Computed values

## hydrogenated amorphous SiCN with 39 atomic percent hydrogen (simulated as Si$_{36}$N$_{22}$C$_{28}$H$_{54}$), reaction Si-N + H2 → Si-H + H-N of one molecule with one Si-N bond, one 1.79 Å bond picked for low TS energy and forming Si–N–Si angles of 106° and 115°, with 1 N and 3 C on the attacked Si and 3 Si on the leaving N
r2SCAN on r2SCAN+rVV10 geometries results
remark: the same calculation in r2SCAN+rVV10 missed its lab check on reaction energies; the glass is a bond-switching model
energy of reaction from the separated gas molecule and glass, negative when energetically favored: 0.26 eV

## aluminum–cerium co-doped tetragonal HfO$_{2}$ (P42/nmc), on 12.5% and 6.25% of cation sites respectively, with 3.12% of O sites vacant as compensation, σ = 0, single SQS configuration, Hf$_{26}$Al$_{4}$Ce$_{2}$O$_{62}$
LDA results
remark: not checked against measurements; the tetragonal cell is distorted, and is tetragonal only on average
one third of the trace of the optical dielectric tensor: 5.07